Task: estimate the MACE-MPA-0 (machine-learned potential) result for LaBi2O4I (P4/mmm).
Answer: incompressibility 66 GPa

Task: estimate the PBE0 result for Mg<sub>2</sub>ZrHfN<sub>4</sub> (P2/m).
Answer: theoretical lowest direct band-gap energy E<sub>dir</sub> 2.790 eV